[PBEsol] Hf2N2S (space group P-3m1), at 9 GPa (remark: without LO-TO splitting): maximum zone-center phonon frequency (no LO-TO splitting) = 664 1/cm
[HSEsol] orthorhombic silicon(IV) sulfide (space group Ibam): calculated band gap Eg = 3.63 eV
[r2SCAN] molybdenum, at 5 GPa: density of states within about 0.2 eV of the Fermi energy = 0.560 states/eV per atom, average band velocity magnitude at EF = 8.390 10⁵ m/s
[PBE] rutile hafnium(IV) oxide: conduction-band effective mass = 0.75 m_0
[PBEsol] Ga2NP (space group P3m1): density of states within about 0.2 eV of the Fermi energy = 0.084 states/eV per atom, Hill shear modulus = 56.43 GPa, VRH Young's modulus = 144.8 GPa, elastic stiffness coefficient c11 = 178.6 GPa, elastic stiffness coefficient c12 = 80.75 GPa, elastic stiffness coefficient c13 = 58.74 GPa
[Stillinger-Weber (force field)] Zn2SeTe (space group P-4m2), +3% uniaxial strain along [001]: mean atomic volume = 25.9 Å³ per atom
[HSE06] BaPb3F8 (space group Pm-3m): calculated band gap Eg = 5.89 eV
[LDA] TaAl5 (space group P6322): mean atomic volume = 15.6 Å³ per atom